Formula  Space group  Case  Theory  Result  observed
Ag5Pd5Sn2  Pmm2  ordering with Pmm2 symmetry, 58% of pairs unlike  MACE-MPA-0 (machine-learned potential)  GH 30.81 GPa; E_VRH 83.79 GPa; energy difference ΔE with respect to the Pmmm arrangement having 67% dissimilar-atom pairs -0.797 meV atom⁻¹; polycrystalline Poisson's ratio ν (Hill average) 0.360; longitudinal sound velocity vl (polycrystalline) 3.672 km s⁻¹; polycrystalline shear wave velocity 1.718 km s⁻¹  -
FeCoNi  Pnma  -  EAM (force field)  GH 53.58 GPa; E_VRH 143.9 GPa; polycrystalline Poisson's ratio ν (Hill average) 0.343; longitudinal sound velocity vl (polycrystalline) 5.115 km s⁻¹; polycrystalline shear wave velocity 2.502 km s⁻¹; ΘD (elastic) 373.7 K  FeCoNi (Fm-3m): Poisson's ratio = 0.35 (polycrystal); FeCoNi (fcc, Fm-3m): shear modulus = 62.1 GPa, Young's modulus = 162.3 GPa (tensile test)
YScCS  P6_3mc  -  PET-OMAD-S (machine-learned potential)  GH 82.95 GPa; E_VRH 199.9 GPa; elastic stiffness coefficient c11 212.8 GPa; elastic stiffness coefficient c12 61.77 GPa; elastic stiffness coefficient c13 56.77 GPa; elastic stiffness coefficient c33 240.4 GPa  -
Ti3Ru2Al  P4/mmm  -  PET-OMat-S (machine-learned potential)  GH 69.81 GPa; E_VRH 183.4 GPa; elastic stiffness coefficient c11 258.3 GPa; elastic stiffness coefficient c12 126.8 GPa; elastic stiffness coefficient c13 129.8 GPa; elastic stiffness coefficient c33 196.3 GPa  -
Hf3Ta2C3N2  I4/mmm  -  SevenNet-0 (machine-learned potential)  GH 125.5 GPa; E_VRH 327.7 GPa; elastic stiffness coefficient c11 448.2 GPa; elastic stiffness coefficient c12 257.0 GPa; elastic stiffness coefficient c13 149.0 GPa; elastic stiffness coefficient c33 528.2 GPa  -
Sr4As2ClBr  P-1  ordered P-1 structure  MACE-MPA-0 (machine-learned potential)  GH 16.08 GPa; E_VRH 40.62 GPa; maximum zone-centre phonon frequency ω_max of the modelled cell 180.4 cm-1; configurational energy (P2/m ordering taken as zero) -0.274 meV atom⁻¹; polycrystalline Poisson's ratio ν (Hill average) 0.263; longitudinal sound velocity vl (polycrystalline) 3.597 km s⁻¹  -
ZrAuSn  P6_3mc  -  PET-OMAD-S (machine-learned potential)  GH 46.35 GPa; E_VRH 122.0 GPa; total energy with respect to the Pnma structure -3.09 meV atom⁻¹; polycrystalline Poisson's ratio ν (Hill average) 0.317; longitudinal sound velocity vl (polycrystalline) 3.937 km s⁻¹; polycrystalline shear wave velocity 2.040 km s⁻¹  -
CaIn2SnO6  R-3  -  DFT (PBEsol)  GH 54.06 GPa; E_VRH 136.9 GPa; elastic stiffness coefficient c11 249.3 GPa; elastic stiffness coefficient c12 95.48 GPa; elastic stiffness coefficient c13 42.77 GPa  -